First-principles data

GW (G₀W₀@r2SCAN) predicts that CaAu2O4 (space group I41/a) has a theoretical smallest valence-to-conduction band separation at the same k-point of 3.43 eV, a Z factor at the valence band edge of 0.74, a Z_CBM of 0.76, a theoretical band gap in the presence of spin-orbit coupling of 3.27 eV and a theoretical minimum direct band gap with spin-orbit coupling of 3.27 eV. HSE06 gives CoW(PO4)2 (space group P21/m) a theoretical smallest valence-to-conduction band separation at the same k-point of 1.84 eV.